atomic O overlayer on the mixed Co–Si-terminated (110) facet of CoSi₂, O coverage of 9.9 atoms/nm² | BEEF-vdW on rescaled rev-vdW-DF2 geometries (remark: the same calculation in rev-vdW-DF2 missed its lab check on pure metals) | average binding energy per O with μ_O = E(H₂O, g) − E(H₂, g), negative if exothermic -1.17 eV